Simulation summary

## gaseous ZrCp(OH)3, name: (cyclopentadienyl)trihydroxozirconium
binary-encounter-Bethe (BEB) theory on Hartree-Fock orbitals with an ωB97M-V threshold results
remark: not checked against measurements; Hartree-Fock's electronic state may differ from DFT's
70 eV total electron ionisation (EI) cross-section: 19.3 Å²
100 eV total electron ionisation (EI) cross-section: 19.3 Å²
200 eV total electron ionisation (EI) cross-section: 15.9 Å²
500 eV total electron ionisation (EI) cross-section: 9.60 Å²
1000 eV total electron ionisation (EI) cross-section: 5.89 Å²

## gaseous Ge(O)Me2, name: dimethyloxogermanium
binary-encounter-Bethe (BEB) theory on Hartree-Fock orbitals with an ωB97M-V threshold results
remark: not checked against measurements
70 eV total electron ionisation (EI) cross-section: 10.4 Å²
100 eV total electron ionisation (EI) cross-section: 10.2 Å²
200 eV total electron ionisation (EI) cross-section: 8.14 Å²
500 eV total electron ionisation (EI) cross-section: 4.79 Å²
1000 eV total electron ionisation (EI) cross-section: 2.90 Å²

## gaseous MoH2F2, name: difluorodihydridomolybdenum
binary-encounter-Bethe (BEB) theory on Hartree-Fock orbitals with an ωB97M-V threshold results
remark: not checked against measurements; Hartree-Fock's electronic state may differ from DFT's; a ground state's spin is unsure
70 eV total electron ionisation (EI) cross-section: 6.58 Å²
100 eV total electron ionisation (EI) cross-section: 6.80 Å²
200 eV total electron ionisation (EI) cross-section: 5.94 Å²
500 eV total electron ionisation (EI) cross-section: 3.80 Å²
1000 eV total electron ionisation (EI) cross-section: 2.39 Å²

## gaseous TeI3, name: tellurium triiodide
binary-encounter-Bethe (BEB) theory on Hartree-Fock orbitals with an ωB97M-V threshold results
remark: not checked against measurements
70 eV total electron ionisation (EI) cross-section: 19.9 Å²
100 eV total electron ionisation (EI) cross-section: 18.1 Å²
200 eV total electron ionisation (EI) cross-section: 12.9 Å²
500 eV total electron ionisation (EI) cross-section: 7.02 Å²
1000 eV total electron ionisation (EI) cross-section: 4.12 Å²

## gaseous NiMe, name: methylnickel
binary-encounter-Bethe (BEB) theory on Hartree-Fock orbitals with an ωB97M-V threshold results
remark: not checked against measurements; Hartree-Fock's electronic state may differ from DFT's
70 eV total electron ionisation (EI) cross-section: 6.27 Å²
100 eV total electron ionisation (EI) cross-section: 6.11 Å²
200 eV total electron ionisation (EI) cross-section: 5.05 Å²
500 eV total electron ionisation (EI) cross-section: 3.19 Å²
1000 eV total electron ionisation (EI) cross-section: 2.03 Å²

## gaseous SnF2I, name: difluoroiodotin
binary-encounter-Bethe (BEB) theory on Hartree-Fock orbitals with an ωB97M-V threshold results
remark: not checked against measurements
70 eV total electron ionisation (EI) cross-section: 9.46 Å²
100 eV total electron ionisation (EI) cross-section: 9.20 Å²
200 eV total electron ionisation (EI) cross-section: 7.37 Å²
500 eV total electron ionisation (EI) cross-section: 4.41 Å²
1000 eV total electron ionisation (EI) cross-section: 2.70 Å²

## gaseous RuCl3, name: ruthenium trichloride
binary-encounter-Bethe (BEB) theory on Hartree-Fock orbitals with an ωB97M-V threshold results
remark: not checked against measurements; Hartree-Fock's electronic state may differ from DFT's
70 eV total electron ionisation (EI) cross-section: 13.1 Å²
100 eV total electron ionisation (EI) cross-section: 12.8 Å²
200 eV total electron ionisation (EI) cross-section: 10.2 Å²
500 eV total electron ionisation (EI) cross-section: 6.02 Å²
1000 eV total electron ionisation (EI) cross-section: 3.65 Å²

## gaseous NiCl2(NMe3), name: dichloro(trimethylamine)nickel
binary-encounter-Bethe (BEB) theory on Hartree-Fock orbitals with an ωB97M-V threshold results
remark: not checked against measurements; its ionization threshold is unsure; Hartree-Fock's electronic state may differ from DFT's
70 eV total electron ionisation (EI) cross-section: 18.5 Å²
100 eV total electron ionisation (EI) cross-section: 18.3 Å²
200 eV total electron ionisation (EI) cross-section: 14.9 Å²
500 eV total electron ionisation (EI) cross-section: 9.03 Å²
1000 eV total electron ionisation (EI) cross-section: 5.57 Å²

## gaseous SiH3(NSi2H6), name: trisilylamine (TSA)
binary-encounter-Bethe (BEB) theory on Hartree-Fock orbitals with an ωB97M-V threshold results
remark: not checked against measurements
70 eV total electron ionisation (EI) cross-section: 13.8 Å²
100 eV total electron ionisation (EI) cross-section: 13.1 Å²
200 eV total electron ionisation (EI) cross-section: 9.91 Å²
500 eV total electron ionisation (EI) cross-section: 5.59 Å²
1000 eV total electron ionisation (EI) cross-section: 3.33 Å²

## gaseous Hf(CH2SiMe3)Cl3, name: trichloro(trimethylsilylmethyl)hafnium
binary-encounter-Bethe (BEB) theory on Hartree-Fock orbitals with an ωB97M-V threshold results
remark: not checked against measurements; Hartree-Fock's electronic state may differ from DFT's
70 eV total electron ionisation (EI) cross-section: 26.6 Å²
100 eV total electron ionisation (EI) cross-section: 25.7 Å²
200 eV total electron ionisation (EI) cross-section: 20.1 Å²
500 eV total electron ionisation (EI) cross-section: 11.6 Å²
1000 eV total electron ionisation (EI) cross-section: 6.99 Å²

## gaseous SnMe3(CH2tBu), name: trimethyl(neopentyl)tin
binary-encounter-Bethe (BEB) theory on Hartree-Fock orbitals with an ωB97M-V threshold results
remark: not checked against measurements
70 eV total electron ionisation (EI) cross-section: 26.0 Å²
100 eV total electron ionisation (EI) cross-section: 25.1 Å²
200 eV total electron ionisation (EI) cross-section: 19.6 Å²
500 eV total electron ionisation (EI) cross-section: 11.3 Å²
1000 eV total electron ionisation (EI) cross-section: 6.80 Å²

## gaseous Si(SiCl3)Cl2, name: dichloro(trichlorosilyl)silicon
binary-encounter-Bethe (BEB) theory on Hartree-Fock orbitals with an ωB97M-V threshold results
remark: not checked against measurements
70 eV total electron ionisation (EI) cross-section: 19.9 Å²
100 eV total electron ionisation (EI) cross-section: 19.1 Å²
200 eV total electron ionisation (EI) cross-section: 14.7 Å²
500 eV total electron ionisation (EI) cross-section: 8.39 Å²
1000 eV total electron ionisation (EI) cross-section: 5.02 Å²

## gaseous SiH(NsBu2), name: (di-sec-butylamido)hydridosilicon
binary-encounter-Bethe (BEB) theory on Hartree-Fock orbitals with an ωB97M-V threshold results
remark: not checked against measurements
70 eV total electron ionisation (EI) cross-section: 26.5 Å²
100 eV total electron ionisation (EI) cross-section: 25.7 Å²
200 eV total electron ionisation (EI) cross-section: 20.2 Å²
500 eV total electron ionisation (EI) cross-section: 11.7 Å²
1000 eV total electron ionisation (EI) cross-section: 7.08 Å²

## gaseous CuH(acac), name: (acetylacetonato)hydridocopper
binary-encounter-Bethe (BEB) theory on Hartree-Fock orbitals with an ωB97M-V threshold results
remark: not checked against measurements; Hartree-Fock's electronic state may differ from DFT's
70 eV total electron ionisation (EI) cross-section: 15.7 Å²
100 eV total electron ionisation (EI) cross-section: 15.9 Å²
200 eV total electron ionisation (EI) cross-section: 13.5 Å²
500 eV total electron ionisation (EI) cross-section: 8.52 Å²
1000 eV total electron ionisation (EI) cross-section: 5.35 Å²

## gaseous SiMe3(vinyl), name: vinyltrimethylsilane
binary-encounter-Bethe (BEB) theory on Hartree-Fock orbitals with an ωB97M-V threshold results
remark: not checked against measurements
70 eV total electron ionisation (EI) cross-section: 16.6 Å²
100 eV total electron ionisation (EI) cross-section: 16.1 Å²
200 eV total electron ionisation (EI) cross-section: 12.5 Å²
500 eV total electron ionisation (EI) cross-section: 7.23 Å²
1000 eV total electron ionisation (EI) cross-section: 4.35 Å²

## gaseous WPhF5, name: pentafluoro(phenyl)tungsten
binary-encounter-Bethe (BEB) theory on Hartree-Fock orbitals with an ωB97M-V threshold results
remark: not checked against measurements; Hartree-Fock's electronic state may differ from DFT's
70 eV total electron ionisation (EI) cross-section: 18.2 Å²
100 eV total electron ionisation (EI) cross-section: 18.8 Å²
200 eV total electron ionisation (EI) cross-section: 16.3 Å²
500 eV total electron ionisation (EI) cross-section: 10.3 Å²
1000 eV total electron ionisation (EI) cross-section: 6.47 Å²

## gaseous RuCl2(NH2), name: amidodichlororuthenium
binary-encounter-Bethe (BEB) theory on Hartree-Fock orbitals with an ωB97M-V threshold results
remark: not checked against measurements; Hartree-Fock's electronic state may differ from DFT's
70 eV total electron ionisation (EI) cross-section: 13.2 Å²
100 eV total electron ionisation (EI) cross-section: 12.9 Å²
200 eV total electron ionisation (EI) cross-section: 10.4 Å²
500 eV total electron ionisation (EI) cross-section: 6.16 Å²
1000 eV total electron ionisation (EI) cross-section: 3.75 Å²

## gaseous RhS2, name: rhodium disulfide
binary-encounter-Bethe (BEB) theory on Hartree-Fock orbitals with an ωB97M-V threshold results
remark: not checked against measurements; its ionization threshold is unsure; Hartree-Fock's electronic state may differ from DFT's; a ground state's spin is unsure; a species has a lower, rearranged form
70 eV total electron ionisation (EI) cross-section: 11.7 Å²
100 eV total electron ionisation (EI) cross-section: 11.3 Å²
200 eV total electron ionisation (EI) cross-section: 8.89 Å²
500 eV total electron ionisation (EI) cross-section: 5.21 Å²
1000 eV total electron ionisation (EI) cross-section: 3.16 Å²

## gaseous SnCl2(NHMe2), name: dichloro(dimethylamine)tin
binary-encounter-Bethe (BEB) theory on Hartree-Fock orbitals with an ωB97M-V threshold results
remark: not checked against measurements
70 eV total electron ionisation (EI) cross-section: 17.9 Å²
100 eV total electron ionisation (EI) cross-section: 17.2 Å²
200 eV total electron ionisation (EI) cross-section: 13.2 Å²
500 eV total electron ionisation (EI) cross-section: 7.59 Å²
1000 eV total electron ionisation (EI) cross-section: 4.56 Å²